Heusler Ni2ZrGa (Fm-3m) / derived from r2SCAN and from harmonic phonons (PBEsol) / harmonic heat capacity at 298 K by PBEsol, per volume: 2.83 MJ/(m³·K)